Calculated properties

PBEsol run on Mo2 Ni1 Rh1 in I4/mmm finished: softest optical mode frequency at q = 0 (negative if unstable) = 139.6 cm^-1, phonon contribution to the basal-plane electrical resistivity at 300 K = 16.88 μΩ-cm, phonon-limited resistivity along the c axis at 300 K = 30.71 μΩ-cm, electron-phonon coupling strength λ = 0.709, average distance an electron travels between collisions at 300 K = 5.412 nm
r²SCAN+SOC run on Cu1 Ga1 Zn2 in P4/mmm finished: computed band-gap energy = 0.00 eV
r2SCAN run on ordered Cd0.8Hg0.2Se in I-4m2 finished: volume = 29.0 Å³/atom
r2SCAN run on Ta1 W3 in Immm finished: volume = 16.3 Å³/atom
PBEsol run on Ba1 Ca2 O3 in Immm finished: heat of formation = -2.83 eV/atom
MACE-MPA-0 (machine-learned potential) run on C1 Ge3 Pb4 in P-4m2, +3% biaxial strain in the (001) plane finished: softest optical mode frequency at q = 0 (negative if unstable) = 30.91 cm^-1
EAM (force field) run on WAl5 in R32, +2.4% uniaxial strain along [1-100] (remark: doubtful: it relaxed to a cell whose proportions differ from the given one's by over 8%) finished: softest optical mode frequency at q = 0 (negative if unstable) = 61.11 cm^-1
r2SCAN run on Co1 F6 Mn1 in R-3 (remark: not the ground state; doubtful) finished: hole effective mass (harmonic mean over directions) = 5.008 m_e
vdW-DF2 run on w-AlN, -0.8% biaxial strain in the (11-20) plane finished: computed band-gap energy = 4.29 eV; vs lab value: unstrained AlN (2H, P63mc): band gap = 6.2 eV (direct)
PET-OMat-S (machine-learned potential) run on ordered Si0.4375Ge0.5625 in P3m1, +2.4% uniaxial strain along [0001] finished: volume = 22.6 Å³/atom
HSE06 run on Mg5ZnO6 in P-4m2 finished: a-axis lattice constant = 5.582 Å, lattice constant c = 5.570 Å, ρ = 2.707 g/cc, ⟨d_NN⟩ = 1.968 Å, average distance from Mg to its 4 nearest neighbors = 1.969 Å
HSE06 run on Hf1 O3 Zn1 in R3c finished: computed band-gap energy = 5.34 eV
rev-vdW-DF2 run on Hg1 S2 Te2 Zn3 in R3m finished: computed band-gap energy = 0.00 eV
PBEsol run on Cu4 Ga1 Hf1 in F-43m finished: bulk modulus B = 152 GPa
HSE06 run on Co3 Fe2 Mn1 in P4/mmm, +1.2% biaxial strain in the (110) plane finished: total magnetic moment per atom = 2.39 μB/atom
vdW-DF3-opt1 run on ordered Cs1.5Rb0.5Te in P-4m2 finished: softest optical mode frequency at q = 0 (negative if unstable) = 36.62 cm^-1